Calculations on an a-Ti0.9Zn0.1O1.9/GaN gate stack with r2SCAN with hybrid band edges (remark: a learned potential made the glass) yield a hole barrier of 0.75 eV. Calculations on P-6m2 WC(10-11) on Pmn21 Cu2ZnSiS4(010) with r2SCAN+rVV10 with HSE06 band edges (remark: this method failed a lab check: a barrier's change between two metals on one substrate) yield an electron barrier of 1.39 eV and a hole barrier of 1.31 eV. With DFT-r2SCAN, we obtain for Sn_Al or Sn_In at the In0.5Al0.5As/InP(001) interface (areal density 1.43 × 10¹⁴ cm⁻²) an energy relative to the main interface site (in place of In, in the interior of InP) of 0.13 eV, an energy relative to the main interface site (in place of In, in the seventh atomic layer of InP) of 0.13 eV, an energy relative to the main interface site (in place of In, in the third atomic layer of InP) of 0.12 eV, an energy relative to the main interface site (in place of In, in the first atomic layer of InP) of 0.09 eV, an energy relative to the main interface site (in place of In, in the second atomic layer of In0.5Al0.5As) of 0.00 eV and an energy relative to the main interface site (in place of Al, in the second atomic layer of In0.5Al0.5As) of 0.10 eV. Calculations on the crystalline HfTaC2/a-ZrO2 interface with DFT-r2SCAN (remark: a learned potential made the glass; this method failed its lab check) yield an effective work function of 3.867 eV. Calculations on rhombohedral B13C2(0001) on top of cubic AlAs(110) with r2SCAN+rVV10 (remark: this method failed a lab check: work of separation) yield a work of separation of 1.78 J/m². With DFT-r2SCAN, we obtain for YRh2 deposited on N-terminated diamond(110) an interface energy of 5.90 J/m². Calculations on V3Si on InGaAs2(001) with DFT-r2SCAN yield an interface energy of 1.06 J/m². Calculations on the crystalline NbTiN2/a-HfSiO4 interface, with 4.5 interfacial O atoms per nm² with DFT-r2SCAN (remark: a learned potential made the glass; this method failed its lab check) yield an effective work function of 5.227 eV. With r2SCAN+rVV10, we obtain for cubic GaSb(110) on top of cubic LaAlO3(110) a work of separation of 0.56 J/m², a shortest distance across of 1.92 Å and an interface dipole of 0.92 eV. With r2SCAN+rVV10, we obtain for trigonal SrMg2Bi2(0001) on top of chalcopyrite MgGeAs2(110) a work of separation of 0.72 J/m², a shortest distance across of 2.51 Å and an interface dipole of -1.12 eV. With r2SCAN+rVV10 with HSE06 band edges, we obtain for Au(001) on BaO-ended BaTiO3(001) (cubic perovskite structure) an electron barrier of 2.37 eV. Calculations on Cu(111) on NbB(111) (CrB structure) with r2SCAN+rVV10 yield a work of separation of 3.65 J/m², a work of adhesion (at most twice the metal's surface energy) of 3.65 J/m², a contact angle of 14 degrees and a spacing of 1.68 Å. With HSE06 + SOC, we obtain for Al0.125Ga0.875N/Al0.625Ga0.375N on AlN(0001) an electron barrier from the first layer into the second of 0.629 eV, a computed first layer's gap of 3.584 eV and a computed second layer's gap of 4.692 eV. With r2SCAN+rVV10, we obtain for bcc Nb(110) on top of cubic SiC2N4(110) a shortest distance across of 2.09 Å and an interface dipole of 0.42 eV. Calculations on a KTaO3/BiSc0.5Lu0.5O3 heterostructure on a (001) KTaO3 substrate with a dielectric-dependent hybrid + SOC (remark: this method failed a lab check: barrier for electrons) yield an electron barrier from the first layer into the second of 0.887 eV. With r2SCAN+rVV10 with HSE06 band edges, we obtain for In(101) deposited on LaGaO3(120) an electron barrier of 2.03 eV.